| formula | system | functional | remark | doublet–quartet electronic energy gap (E_D − E_Q) [eV] |
|---|---|---|---|---|
| gaseous Co(acac)(C4H6)⁻ | quartet, anion of: (acetylacetonato)(butadiene)cobalt | PBE0-D3(BJ)//ωB97X-D3(BJ) | a ground state's spin is unsure | 0.11 |